Calculated properties

half-Heusler MgPdSb, (111) slab, Mg-terminated, with Pd beneath / r2SCAN / work function Φ: 3.00 eV
tetragonal MnFeGa [I4mm], (101) slab, Fe-terminated, with Ga beneath / r2SCAN / work function Φ: 4.10 eV
trigonal BiZnF6 [P-31c], (0001) slab, terminated by half a layer of Zn, with 3 F beneath / r2SCAN / work function Φ: 7.57 eV
hexagonal Ni2Si3 [P63/mmc], (0001) slab, terminated by half a layer of Si, with Ni beneath / r2SCAN / work function Φ: 4.93 eV
orthorhombic Yb3Cu4Ge4 [Immm], (121) slab, Cu-terminated, with Ge beneath / r2SCAN / work function Φ: 3.87 eV
half-Heusler MgCuSb, (111) slab, terminated by half a layer of Mg, with Sb beneath / r2SCAN / work function Φ: 3.12 eV
rhombohedral CaNbO3 [R3c], (10-11) slab, terminated by half a layer of O, with O and Ca beneath / r2SCAN / work function Φ: 1.76 eV
NdPd2O4 [I41/a], (211) surface, ending in O over O and NdO / r2SCAN / work function Φ: 4.95 eV